CaLa4Au5, (110) surface slab, about 10 Å thick ({110} on the underlying cubic axes), with Y for the outermost Ca; DFT (PBEsol); mean nearest-neighbour (NN) spacing 3.013 Å; vertical distance between the top and bottom atoms 8.112 Å; nearest-neighbour separation between a substitutional atom and the host film 2.889 Å
CsTaSBr4 (space group C2), (100) surface, 5.6 Å film; HSE06 hybrid DFT; ionization potential (IP) 7.37 eV
Ti2NbPd9 (space group P4/mmm); r2SCAN meta-GGA; D(E) averaged from about 0.4 eV below to about 0.4 eV above EF 1.131 states/eV per atom
Sc3Se2S2(001) slab (space group C2/m), 6.4 Å film; mTASK; WF 3.56 eV
ordered PdIn0.75Al0.25 (space group P4/mmm); DFT (PBEsol); lowest zone-center optical phonon frequency (negative if imaginary) 53.02 cm⁻¹
molybdenum dichloride dioxide, N on the O site (site 2 of 2) in a sheet, 12.5% N; HLE16; ionization potential (IP) 9.36 eV
MgZrAg, (110) film, about 12 Å thick (on the ordered crystal's own axes), with Au for the outermost Ag; r2SCAN meta-GGA; D(E) averaged from about 0.2 eV below to about 0.2 eV above EF 0.617 states/eV per atom
TaNbWSi6 (space group Fmm2), (100) surface, 4.6 Å film; r2SCAN+D3(BJ)-ATM+SOC; WF 4.32 eV
Sc5S2(001) slab (space group C2/c), 9.3 Å film; HSE06 hybrid DFT; D(E) averaged from about 0.2 eV below to about 0.2 eV above EF 0.835 states/eV per atom
BaCuSbSe3 (space group P21/m), (010) surface, 8.2 Å film; r2SCAN meta-GGA; CBM depth below vacuum 2.97 eV
PdAgZnIn (space group F-43m), Au on the Zn site, 1 in 8; r2SCAN meta-GGA; D(E) averaged from about 0.4 eV below to about 0.4 eV above EF 0.280 states/eV per atom
LiCaSb (space group Pnma); HSE06 hybrid DFT; computed maximum bandgap in the neighbourhood of the Fermi energy 1.192 eV; computed E_LUMO − E_HOMO 1.192 eV
MnFeAu4Pd3 (space group Cm); r2SCAN meta-GGA; D(E) averaged from about 0.4 eV below to about 0.4 eV above EF 0.479 states/eV per atom; spin polarization near EF -39.57 %; largest atomic spin magnetic moment 4.316 μ_B; Mn2Au4Pd3–Fe2Au4Pd3 mixing energy (C2/m endmembers as reference) -0.854 meV/atom
AgIn3Sb2Te2 (space group P-4m2), Cd on the In site (next to 2 Sb and 2 Te), 1 in 12; DFT-LDA (remark: doubtful: it includes the strain energy of another functional's geometry); energy of substitution 0.31 eV
RuBC (space group Amm2); DFT (PBEsol) (remark: doubtful: the cell and its end members may not have kept one structure); RuB2–RuC2 mixing energy (Pmmn endmembers as reference) 94.60 meV/atom
HfAu5(100) slab (space group C2/m), 8.8 Å film; r2SCAN+SOC (remark: doubtful: it includes the strain energy of another functional's geometry); surface energy γ 1.15 J m-2
MgAg2GeO4(100) slab (space group I-4), 7.5 Å film; HSE12s; computed direct gap Eg,dir 2.303 eV
V4Co2Ni3 (space group Fmm2); PET-OMat-S (machine-learned potential); transverse sound velocity vt of the polycrystalline aggregate 2.869 km/s; Debye temperature ΘD from the average sound velocity 423.7 K
La2Cu2Ga(100) slab (space group Immm), 4.3 Å film; HSE06 hybrid DFT; WF 2.82 eV
V4Rh4Co (space group I4/mmm), (001) surface, 3.6 Å film; r2SCAN+rVV10; WF 4.57 eV
potassium cyanide(010) slab (space group Cc), 10.9 Å film; r2SCAN meta-GGA (remark: doubtful: it includes the strain energy of another functional's geometry); surface energy γ 0.22 J m-2
ordered Sn0.5Si0.5BiTe3 (space group P31m); r2SCAN+rVV10; hole effective mass (harmonic mean over directions) 0.363 m_0; SnBiTe3–SiBiTe3 mixing energy (P-31m endmembers as reference) 5.796 meV/atom
Sc2CoIn (space group P4/mmm); r2SCAN meta-GGA; D(E) averaged from about 0.2 eV below to about 0.2 eV above EF 0.424 states/eV per atom; average electron speed at the Fermi level 4.526 10⁵ m/s; spin polarization near EF -0.51 %; largest atomic spin magnetic moment 1.572 μ_B
SrYBS4 (space group P21/m), neutral B vacancy, 28-atom cell, from the pure elements; PET-OMat-S+D3(BJ) (machine-learned potential); formation energy 3.21 eV
orthorhombic PdSn; rev-vdW-DF2; D(E) averaged from about 0.2 eV below to about 0.2 eV above EF 0.248 states/eV per atom
ScSbSe2Te (space group Cm), sheet, 1 layer; DFT-LDA (remark: doubtful); CBM depth below vacuum 4.82 eV
Pr2NBi (space group P4/nmm); HSE06 hybrid DFT; net spin moment 1.00 μB/atom
Fe4ZnGa(100) slab (space group C2/m), 14.0 Å film; r2SCAN meta-GGA; D(E) averaged from about 0.2 eV below to about 0.2 eV above EF 0.379 states/eV per atom; spin polarization near EF -28.57 %; largest atomic spin magnetic moment 2.986 μ_B
NbW3 (space group Fm-3m), neutral antisite Nb on the W sublattice (next to 4 Nb and 4 W), 32-atom cell; AM05; D(E) averaged from about 0.4 eV below to about 0.4 eV above EF 0.433 states/eV per atom
ordered Cd0.375Zn0.625S0.625Se0.375 (space group Pm), P on the Se site (next to 3 Cd and 1 Zn), 1 in 6; HSE06 hybrid DFT (remark: doubtful: it includes the strain energy of another functional's geometry); energy of substitution 2.39 eV
manganese selenide (space group R-3m); HSEsol (remark: not the ground state); largest atomic spin magnetic moment 4.560 μ_B
strontium trisulfide(100) slab (space group Aea2), 13.5 Å film; HSE06 hybrid DFT; computed direct gap Eg,dir 2.194 eV